Computed values

elpasolite Cs2NaYBr6 (space group #225) | PBE0@PBE | calculated minimum direct band gap: 6.457 eV
TiNb4 (space group #12) | DFT-PBEsol | mean atomic volume: 17.3 A^3/atom
PdNi4Ag (space group F-43m) | SevenNet-l3i5 (machine-learned potential) (remark: without LO-TO splitting) | top zone-centre optical mode: 360 cm^-1
C6H4ClNO (space group #4), pressurized to 0.5 GPa | DFT (LDA) | CBM effective mass: 5.35 m_e
C14H4Br10 (space group #2), pressurized to 2 GPa | HSE06+D3 | longest H bond length in the first coordination shell: 1.090 Å | volumetric change: -13.91 %
K2BaMnV2O8 (space group #164), biaxial ε_∥ = +2%, (11-20) plane | AM05+U (remark: doubtful) | m_h* (harmonic average over directions): 4.299 m_e
TlSiTe3 (space group C2/m) | DFT (LDA) | mean atomic volume: 30.3 A^3/atom
BaSrSbBr (space group #160) | DFT-PBEsol | K_0: 24 GPa